Compound	Symmetry	Functional	Remark	Result
Li6Cl2IBr3	P1	CAM-B3LYP	doubtful: it includes the strain energy of another functional's geometry	ΔE_mix vs. Imm2 Li₃ClI₂ and Imm2 Li₃ClBr₂ 4.360 meV/atom
Na₄TlI₅	Immm, orthorhombic	DFT (r2SCAN)	-	electron effective mass m* 0.91 m_0
TiPd₂Cu	I4/mmm, tetragonal	DFT-PBEsol	-	lowest Γ-point phonon frequency excluding acoustic modes (imaginary reported as negative) 138.6 1/cm; phonon contribution to the basal-plane electrical resistivity at 300 K 14.41 uOhm cm; 300 K lattice-scattering resistivity along c 7.275 uOhm cm; electron-phonon coupling strength λ 0.160; mean free path of electrons at 300 K 12.17 nm
Ba₂AuP	Fm3̄m, cubic	DFT-PBEsol	-	ΔHf -0.89 eV/atom